## BaNiZn (Pnma)
r2SCAN meta-GGA results
heat of formation: -0.07 eV atom⁻¹

## BaCuAmO2(BO3) (P4bm, no. 100)
r2SCAN meta-GGA results
heat of formation: -2.58 eV atom⁻¹

## Rb4YAc3Se8 (R-3m)
r2SCAN+rVV10 results
heat of formation: -2.06 eV atom⁻¹

## titanium vanadium nitride (Ti4VN) (Cmc21, no. 36)
r2SCAN meta-GGA results
heat of formation: -0.65 eV atom⁻¹

## TaCo4Ga3 (I4/mmm)
r2SCAN meta-GGA results
heat of formation: -0.27 eV atom⁻¹

## rubidium cerium protactinium sulfide (Rb2CePaS4) (P2/m, no. 10)
r2SCAN+rVV10 results
heat of formation: -1.91 eV atom⁻¹

## barium bismuth manganese selenide (Ba2BiMnSe5) (Cmc21, no. 36)
r2SCAN+rVV10 results
heat of formation: -1.40 eV atom⁻¹

## La2MgIr4Sn3 (P-4m2)
r2SCAN meta-GGA results
heat of formation: -0.66 eV atom⁻¹

## ScIr2SiB (I4mm)
r2SCAN meta-GGA results
heat of formation: -0.93 eV atom⁻¹

## lanthanum iridium zinc phosphide (La2Ir3ZnP4) (P-4m2, no. 115)
r2SCAN meta-GGA results
heat of formation: -1.05 eV atom⁻¹

## intermetallic Ti4VPd3 (P4/mmm, no. 123)
r2SCAN meta-GGA results
heat of formation: -0.41 eV atom⁻¹

## Ca4SiP (P4/mmm)
r2SCAN meta-GGA results
heat of formation: -0.82 eV atom⁻¹